Calculated properties

According to LC-ωPBE, Si dangling bond back-bonded to two Si and one O near the interface of the HfO2/SiO2/Si(001) stack (0.6 Å into the Si from interface 1, the upper (001) face of Si against SiO2, total charge 0, reaction: Si• + H2O → Si-OH + H) (remark: one path at one site in one model; the molecule starts bonded to another atom; the released atom ends up bonded, not free; an end point may not be fully relaxed; not checked against measurements) has an Ea (forward) of 2.34 eV.
At the r2SCAN level, near-interface trivalent silicon (two N back bonds, one O back bond), Si4O5N2 on Si(001) (1.9 Å into the amorphous Si4O5N2 from interface 1, total charge 0, reaction: Si-H + HF → Si-F + H2) (remark: one path at one site in one model; not checked against measurements) shows an Ea (forward) of 1.62 eV, a reverse activation energy of 2.68 eV and an energy of the final state relative to the initial state of -1.06 eV.
According to RPBE, intact Hf–O bond near the amorphous HfO2/amorphous Al2O3 interface (1.3 Å into the amorphous HfO2 from interface 1, total charge 0, reaction: Hf-O + H2 → Hf-H + H-O) (remark: one path at one site in one model; the bonds that change differ from those named; not checked against measurements) has an Ea (forward) of 0.15 eV, a reverse activation energy of 0.69 eV and an energy of the final state relative to the initial state of -0.55 eV.
According to HISS, a Si dangling bond (backed by three Si, a model of the Pb1 centre) near the interface of interface between SiO2 and Si(001) (0.6 Å into the Si from interface 2, total charge 0, reaction: Si-H → bare Si + H in a nearby bond) (remark: one path at one site in one model; the same calculation in HSE06 missed its lab check) has an Ea (forward) of 2.91 eV, a reverse activation energy of 0.78 eV and an energy of the final state relative to the initial state of 2.13 eV.
According to HISS, a Ge dangling bond bonded to two Si atoms and one Ge atom near the interface between SiO2 and fully relaxed Si0.5Ge0.5(001) (0.9 Å into the Si0.5Ge0.5 from interface 1, total charge +1, reaction: Ge-H + H on an anion → bare Ge + H2) (remark: one path at one site in one model; the reactants have a lower arrangement; the same calculation in HSE06 missed its lab check) has an Ea (forward) of 0.79 eV and an energy of the final state relative to the initial state of 0.17 eV.
At the RPBE level, vacant O site near the boundary between non-crystalline Al2O3 and non-crystalline SiO2 (0.6 Å into the amorphous Al2O3 from interface 1, total charge 0, reaction: the O vacancy + H2 → 2 H on its cations) (remark: one path at one site in one model; not checked against measurements) shows an Ea (forward) of 0.58 eV, a reverse activation energy of 1.68 eV and an energy of the final state relative to the initial state of -1.10 eV.
According to RPBE, a N3≡Si• dangling bond near the Si3N4/Al0.25Ga0.75N polar-face interfaces (1.0 Å into the amorphous Si3N4 from interface 2, the N face, (000-1), of Al0.25Ga0.75N against Si3N4, total charge 0, reaction: Si• + HF → Si-F + H) (remark: one path at one site in one model; the released atom ends up bonded, not free; the start was held apart, and is no minimum; a doubtful saddle; no saddle lies above both ends; not checked against measurements) has an Ea (forward) of 0.00 eV.
According to r2SCAN, a regular Hf-O bond near the interface of monoclinic HfO2(001) on amorphous SiO2 (0.3 Å into the monoclinic HfO2 from interface 1, total charge 0, reaction: Hf-O + H2O → Hf-OH + H-O) (remark: one path at one site in one model; not checked against measurements) has an Ea (forward) of 1.48 eV, a reverse activation energy of 0.88 eV and an energy of the final state relative to the initial state of 0.59 eV.
At the RPBE level, an O vacancy near the interface of amorphous Al2O3 on amorphous InGa3Zn2O8 (1.3 Å into the amorphous Al2O3 from interface 2, total charge 0, reaction: the O vacancy + H2 → 2 H on its cations) (remark: one path at one site in one model; not checked against measurements) shows an Ea (forward) of 0.25 eV, a reverse activation energy of 1.24 eV and an energy of the final state relative to the initial state of -0.99 eV.
At the RPBE level, regular Ge-Ge bond near the GeO2/Ge(001) interface (1.1 Å into the Ge from interface 1, total charge 0, reaction: Ge-Ge + H2O → Ge-OH + H-Ge) (remark: one path at one site in one model; an end point may not be fully relaxed; not checked against measurements) shows an Ea (forward) of 2.38 eV, a reverse activation energy of 0.71 eV and an energy of the final state relative to the initial state of 1.68 eV.
At the HISS level, a regular In-O bond near the interface of amorphous Al2O3 on amorphous InGaZnO4 (2.0 Å into the amorphous InGaZnO4 from interface 1, total charge 0, reaction: In-O + H2O → In-OH + H-O) (remark: one path at one site in one model; the bonds that change differ from those named; not checked against measurements) shows an Ea (forward) of 0.28 eV, a reverse activation energy of 0.48 eV and an energy of the final state relative to the initial state of -0.20 eV.
According to HISS, near-interfacial nitrogen vacancy in the Si2N2O/Si(001) system (4.3 Å into the amorphous Si2N2O from interface 1, total charge +1, reaction: among the atoms of the N vacancy + H2, a step that breaks Si-Si and H-H and forms N-Si, Si-H, Si-H and Si-H) (remark: one path at one site in one model; a more direct path may be much lower; the H2 is bound to the site; not checked against measurements) has an Ea (forward) of 0.14 eV and a reverse activation energy of 1.23 eV.
According to HISS, oxygen vacancy near the a-SiO2/a-InGaZnO4 interface (model 2) (3.2 Å into the amorphous InGaZnO4 from interface 1, total charge +1, reaction: H in the O vacancy → the vacancy + H on a nearby anion) (remark: one path at one site in one model; an end point may not be fully relaxed; not checked against measurements) has an Ea (forward) of 1.50 eV, a reverse activation energy of 0.50 eV and an energy of the final state relative to the initial state of 0.99 eV.
At the HSE06 level, an O dangling bond (backed by one Si) near the interface of SiO2 on Si0.75Ge0.25(001) strained to Si (5.3 Å into the amorphous SiO2 from interface 1, total charge 0, reaction: O-H + H′2 → O-H′ + HH′) (remark: one path at one site in one model; the reactants have a lower arrangement; this method missed its lab check) shows an Ea (forward) of 2.80 eV.
According to RPBE, a regular Si-O bond near the interface of orthorhombic Hf0.5Zr0.5O2(100) on amorphous SiO2 (0.6 Å into the amorphous SiO2 from interface 1, total charge 0, reaction: among the atoms of Si-O + H2O, a step that breaks Hf-O, Hf-O and O-H and forms Hf-O and O-H) (remark: one path at one site in one model; a more direct path may be much lower; not checked against measurements) has an Ea (forward) of 1.98 eV and a reverse activation energy of 0.43 eV.
According to HSE06, vacant O site near the boundary between non-crystalline HfO2 and non-crystalline InGaZnO4 (0.0 Å into the amorphous HfO2 from interface 1, total charge +2, reaction: H in the O vacancy + H on a nearby anion → the vacancy + H2) (remark: one path at one site in one model; may include a change elsewhere in the stack; not checked against measurements) has an Ea (forward) of 1.43 eV.